Computed values

[r2SCAN+SOC] antifluorite magnesium stannide (remark: The undoped crystal's own electrons and holes change the coefficient by 10 μV/K or more up to 10¹⁹ per cm³ at 300 K, up to 10²⁰ at 600 K and up to 10²⁰ at 900 K, and the second set's often at heavier doping and lower temperature too. Those values, of which some even have their sign reversed, hang on the gap, and on giving electrons and holes the same relaxation time. r2SCAN usually makes a gap too narrow. HSE06 gives these bands a gap of 0.03 eV): undoped Seebeck coefficient (300 K) = -45 μV/K, undoped Seebeck coefficient (600 K) = -47 μV/K, undoped Seebeck coefficient (900 K) = -56 μV/K
[HSE06+SOC] Ag2CdGeTeSe3 (space group No. 8): undoped Seebeck coefficient (best conducting, 600 K) = -162 μV/K, undoped Seebeck coefficient (best conducting, 900 K) = -100 μV/K, undoped Seebeck coefficient (second, 600 K) = -442 μV/K, undoped Seebeck coefficient (second, 900 K) = -313 μV/K, undoped Seebeck coefficient (third, 600 K) = -577 μV/K, undoped Seebeck coefficient (third, 900 K) = -396 μV/K
[HSE06+SOC] CaZnPb (space group No. 186): undoped Seebeck coefficient (300 K) = -23 μV/K, undoped Seebeck coefficient (600 K) = -42 μV/K, undoped Seebeck coefficient (900 K) = -55 μV/K
[r2SCAN+SOC] β1-NiZn (remark: The undoped crystal's own electrons and holes change the coefficient by 10 μV/K or more up to 10²¹ per cm³ at 300 K, up to 10²¹ at 600 K and up to 10²¹ at 900 K, and the second set's often at heavier doping and lower temperature too. Those values, of which some even have their sign reversed, hang on the overlap, and on giving electrons and holes the same relaxation time): undoped Seebeck coefficient (a, 300 K) = -3 μV/K, undoped Seebeck coefficient (a, 600 K) = -6 μV/K, undoped Seebeck coefficient (a, 900 K) = -10 μV/K, undoped Seebeck coefficient (c, 300 K) = -4 μV/K, undoped Seebeck coefficient (c, 600 K) = -7 μV/K, undoped Seebeck coefficient (c, 900 K) = -11 μV/K